{"formula": "gas-phase conversion of Mo(OH)2F4 to Mo(OH)3F3 via protonolysis by H2O with release of HF", "xc": "PW6B95-D3(BJ)//ωB97X-D3(BJ)", "remark": "the same calculation in ωB97M-V missed its lab check on transition metals' reaction enthalpies", "reaction enthalpy at 298 K [kJ/mol]": 16.9}
{"formula": "F + SiCl(CH3)3 → HF + SiCl(CH2)(CH3)2 (abstraction, gas phase)", "xc": "r2SCAN-D4//ωB97X-D3(BJ)", "reaction enthalpy at 298 K [kJ/mol]": -147.6}
{"formula": "gas-phase ligand exchange via proton transfer TaI5 + (CH3)3CNH2 → Ta((CH3)3CNH)I4 + HI", "xc": "r2SCAN-D4//ωB97X-D3(BJ)", "remark": "the same calculation in ωB97M-V missed its lab check on transition metals' reaction enthalpies", "reaction enthalpy at 298 K [kJ/mol]": 4.9}
{"formula": "gas-phase abstraction Ir(CH3NC(CH3)NCH3)(CO)2 + H → Ir(CH3NC(CH3)NCH2)(CO)2 + H2", "case": "Me-amd: N,N'-dimethylacetamidinate", "xc": "r2SCAN-D4//ωB97X-D3(BJ)", "remark": "the same calculation in ωB97M-V missed its lab check on transition metals' reaction enthalpies", "reaction enthalpy at 298 K [kJ/mol]": -82.0}
{"formula": "gas-phase conversion of TiBr4 to Ti(PH2)Br3 via protonolysis by PH3 with release of HBr", "xc": "PBE0-D3(BJ)//ωB97X-D3(BJ)", "remark": "the same calculation in ωB97M-V missed its lab check on transition metals' reaction enthalpies", "reaction enthalpy at 298 K [kJ/mol]": 113.9}
{"formula": "gas-phase conversion of Si(CH3)2(NH2)2 to Si(CH3)(NH2)3 via protonolysis by NH3 with release of CH4", "xc": "ωB97M-V//ωB97X-D3(BJ)", "reaction enthalpy at 298 K [kJ/mol]": -69.6, "Gibbs energy of reaction at 100 °C and 1 bar [kJ/mol]": -64.5, "Gibbs energy of reaction at 200 °C and 1 bar [kJ/mol]": -63.0, "Gibbs energy of reaction at 300 °C and 1 bar [kJ/mol]": -61.6, "Gibbs energy of reaction at 400 °C and 1 bar [kJ/mol]": -60.1}
{"formula": "metathesis reaction WH3(O)F + AlH3 → WH4(O) + AlH2F in the gas phase", "xc": "PW6B95-D3(BJ)//ωB97X-D3(BJ)", "remark": "not checked against measurements", "reaction enthalpy at 298 K [kJ/mol]": 10.0}
{"formula": "metathesis reaction RhH2F4 + BH3 → RhH3F3 + BH2F in the gas phase", "xc": "PBE0-D3(BJ)//ωB97X-D3(BJ)", "remark": "not checked against measurements; a species has a lower, rearranged form; a species is a high-lying quartet, not what would really form", "reaction enthalpy at 298 K [kJ/mol]": -280.0}